Compound; System; Theory; Remark; Binding energy to the surface (negative if bound) [eV]
NO adsorbed on AlN(0001), with NH2 on three in four of the top Al atoms and NH3 on the rest; coverage 1.00 per nm², intact; rev-vdW-DF2//r2SCAN+rVV10; "not checked against measurements; the slab has an unscreened polarization field"; -0.23
HexSH adsorbed on α-cristobalite SiO2(101) with 2.4 OSiMe3 and 2.4 OH per nm²; coverage 0.61 per nm², intact; rev-vdW-DF2//r2SCAN+rVV10; "not checked against measurements; one of several forms of this termination"; -0.57